According to RPBE, MeSH adsorbed on Mo(110), with half a layer of O in threefold hollows (2×1) (coverage 0.89 per nm², reacted: split into CH3S (on Mo) and H (on Mo), 1 S-H bond opened) (remark: not checked against measurements; other products may be lower) has a reactive adsorption energy E_ads vs. gas-phase adsorbate (more negative = stronger binding) of -1.26 eV.
At the r2SCAN-D4/SMD//B3LYP-D4 with no outer waters level, [Cu(H2O)6]²⁺ + NO2⁻ = [Cu(NO2)(H2O)5]⁺ + H2O (aqueous) (ligand, in any protonation state: nitrite) (remark: the same calculation in ωB97M-V/SMD missed its lab check; the method's mean absolute error on like measurements is 8.8 log units) shows a log10 K_assoc at T = 25 °C of 11.1.
According to PBEsol ΔSCF on r2SCAN+rVV10 geometries, an O atom (in OH; bonded to H, and to Ti of the surface; one of 2 alike) of reacted H2O2 (split into 2 × OH (on Ti)) on TiN(111), with a full layer of O in the places of the next N, and H on one O in three (coverage 1.08 per nm²) (remark: its lab check passed, but had no case like this; an idealized termination; other products may be lower) has an O 1s core-level binding energy (CLBE, Fermi-level reference, aligned to one measured peak) of 531.74 eV.
At the HSE level, Ti at a substitutional site in diamond-cubic germanium (neutral) (remark: from a small supercell, whose images affect the defect strongly) shows an isotropic on-site force constant of Ti of 10.9 eV/Å².
At the a collision-limit estimate on ωB97M-V//PBE0-D3(BJ) level, the gas-phase reaction Sn(NEtMe)2 → Sn(NEtMe) + NEtMe (remark: not checked against measurements) shows an upper-bound log10 k(p→∞) at 200 °C, with k in s⁻¹ of -6.7, an upper-bound log10 k(p→∞) at 300 °C, with k in s⁻¹ of -1.9 and an upper-bound log10 k(p→∞) at 400 °C, with k in s⁻¹ of 1.4.
According to harmonic transition-state theory on r2SCAN+rVV10//rev-vdW-DF2, the reaction chain-C6* → 2 CCC* on Al/Sc-terminated Al3Sc(111) (chain-C6: a chain of bare carbon atoms) (remark: the same calculation in rev-vdW-DF2 missed its lab check on barriers) has a log10(kf/s⁻¹) at 200 °C of -2.1, a log10(kf/s⁻¹) at 300 °C of 0.6, a log10(kf/s⁻¹) at 400 °C of 2.4 and a log10 of the reverse rate coefficient in s⁻¹ per surface site at 300 °C, for unit coverages of the reacting species of -0.3.
At the rev-vdW-DF2 level, SiH3Cl(ads) on Cu(111) shows a nearest-neighbour Si_ads–Cu_surf distance of 2.35 Å, a nearest-neighbour H_ads–Cu_surf distance of 1.63 Å, a max. Si-H bond length (adsorbate) of 1.68 Å and a Si-Cl bond length of the adsorbed species of 2.11 Å.
At the HSE06 (relaxed in HSE06) level, self-localized holes in the peroxide configuration (q = +2) in an amorphous In-Zn-O network with 1 In to every 3 Zn (mean over sites at the top of the valence band) (remark: a learned potential made the glass; not checked against measurements, and a related check on crystals missed) shows an effective U of the defect of -0.59 eV.
At the HSE06+D3(BJ) level, V_O near the interface of amorphous HfO2 deposited on monolayer WSe2 (5.0 Å into the amorphous HfO2 from interface 2, at a site bonded to 3 Hf, Fermi level at the VBM of monolayer WSe2, against O2 molecules) (remark: one site in one model; not checked against measurements) shows an E_form(q = +1) of 4.87 eV and an E_form(q = 0) of 6.60 eV.
At the r2SCAN+rVV10 level, the H-capped Si(100)-(2×1) dimer surface, one H per dimer atom, after F substitution of 3.4 H per square nanometre (1.18 nm² cell) (remark: from a provisional projection) shows a mean ICOHP in the starting surface of the silicon–silicon back bonds that remain intact, surface Si subsequently bonded to 1 added F of -5.35 eV and a mean ICOHP of the intact Si–Si back bonds after modification, for surface Si bonded to 1 added F of -5.48 eV.
At the harmonic transition-state theory on optB88-vdW//rev-vdW-DF2 level, the reaction Ta(N(CH3)2)2(NH2)* + H* → Ta(N(CH3)2)(NH2)* + HN(CH3)2* on N-terminated ε-TaN(10-11) (remark: the same calculation in rev-vdW-DF2 missed its lab check on barriers; the saddle is only one stage's, and another may be higher; DFT didn't follow the whole path) shows a log10 k_fwd (s⁻¹ per site, unit coverages) at 200 °C of -12.8, a log10 k_fwd (s⁻¹ per site, unit coverages) at 300 °C of -8.2, a log10 k_fwd (s⁻¹ per site, unit coverages) at 400 °C of -4.9 and a log10 of the reverse rate coefficient in s⁻¹ per surface site at 300 °C, for unit coverages of the reacting species of -2.1.
At the r²SCAN level, an O atom (bonded to 2 Ga and 1 Zn; 2.28 Å from the defect) at an O vacancy (charge +2; the missing O was bonded to 3 In and 1 Ga; nearest metals In at 2.2 Å, Ga at 2.2 Å, In at 2.4 Å, In at 2.7 Å and Zn at 3.0 Å) in amorphous multicomponent oxide with In, Ga and Zn cations in a mole ratio of 4:1:1 (remark: not checked against measurements; a learned potential made the glass; includes a lasting rearrangement of the glass; without the cell's charged background, about 0.2 eV higher per unit of positive charge; with the core hole its sign may differ) shows an O 1s binding energy shift without final-state effects, relative to the O average in the defect-free film of 0.42 eV and an initial-state oxygen 1s core-electron binding energy minus that of the same atom without the defect of 0.50 eV.